First-principles data

## reaction Al(C2H5)(EtCp)* → Al(C2H5)* + (EtCp)* on Al/Ir-terminated IrAl(110)
harmonic transition-state theory on optB88-vdW//rev-vdW-DF2 results
remark: the same calculation in rev-vdW-DF2 missed its lab check on barriers
log10 of the forward rate constant in s⁻¹ (200 °C): 10.0
log10 of the forward rate constant in s⁻¹ (300 °C): 10.7
log10 of the forward rate constant in s⁻¹ (400 °C): 11.1
log10 of the backward rate constant in s⁻¹ (300 °C, per site at unit coverages): 8.4

## cubic InP (F-43m), Mo incorporated on the In sublattice, charge +1, 2 unpaired electrons, no free-carrier scattering, 1e20 defects/cm³
r²SCAN + T-matrix and Boltzmann transport results
remark: this method missed its lab check on dopants that give free carriers; the defect's scattering is probably a little low; leaves out scattering by the defect's spin or reorientation
lattice thermal conductivity at 300 K (free paths limited by boundaries to 20 nm): 4.11 W/(m K)
lattice thermal conductivity at 300 K (free paths limited by boundaries to 100 nm): 9.74 W/(m K)
lattice thermal conductivity at 300 K (free paths limited by boundaries to 1000 nm): 21.5 W/(m K)

## tetragonal ZrO₂, Ca incorporated on the Zr sublattice, with the pure elements as reservoirs
hybrid DFT (HSE06) results
remark: a hybrid suits this metal reservoir poorly; not checked against measurements
formation energy with Fermi level in mid gap: 3.38 eV
most stable charge with Fermi level in mid gap: -2 e
formation energy with Fermi level at valence band top (charge 0): 6.23 eV
formation energy with Fermi level at valence band top (charge -2): 9.12 eV

## amorphous SiO₂ with 4.1 OH/nm², inhibitor layer of benzoic acid (bound by PhCOOH + OH* → C7H5O2* + H2O), 1.45 nm² cell
rev-vdW-DF2//r²SCAN+rVV10 results
remark: r2SCAN+rVV10 missed its lab check on layers' densities and losses; one patch of a glass that a learned potential made; the slab has a lower form
saturation coverage (until sites run out or further molecules gain over 0.7 eV less than the first): 3.4 molecules per nm²